Calculated properties

rhombohedral Cu2WBr6 (R-3) by LDA (remark: doubtful: a missing or small moment may come from starting with too little spin, or none) => magnetic moment per atom 0.0 μB/atom
beta-GaSe (P63/mmc), at 0.5 GPa by r2SCAN+D3(BJ) (remark: doubtful: the differences between the cells may be largely numerical noise or rounding) => min. optical phonon freq. at Γ (imag. as negative) 27.78 cm-1
tetragonal MgZnS2 (I-42d), pressure: 1 GPa by r²SCAN => unit-cell parameter a 5.512 Å, length of lattice vector c 10.95 Å, mass density 3.069 g/cc, average nearest-neighbor distance 2.358 Å, min. Zn–1NN distance 2.334 Å, largest Zn–ligand distance in the first coordination shell 2.334 Å
ZrCuIn (P63/mmc), on the lattice of ZrAuIn by MS0 => density of electronic states g(E) within roughly 0.2 eV on either side of the Fermi level 0.325 states/eV per atom